- Cs3Au2Br (P4/mmm, No. 123): PBEsol volume 37 Å³ per atom